Calculated properties

manganese monoboride (MnB) in Cmcm, calculated at 300 K; r2SCAN meta-GGA (remark: metallic, and in good metals electrons carry most of the heat; the lattice part leaves out scattering by electrons, so may be too high); carrier thermal conductivity LσT at 300 K calculated with PBEsol: 39 W m-1 K-1; phonon thermal conductivity: 81 W m-1 K-1; lattice thermal conductivity κ_pure of isotopically pure material: 82 W m-1 K-1; κ_lat (grain size 100 nm): 36 W m-1 K-1; thermal diffusivity α (lattice only): 23 mm²/s; volumetric heat capacity at constant volume: 3.49 MJ/(m³ K); anharmonic phonon linewidth as a percentage of phonon frequency (weighted by heat capacity): 0.48 [measured: MnB (Pnma): thermal conductivity 7.74 W/(m K)]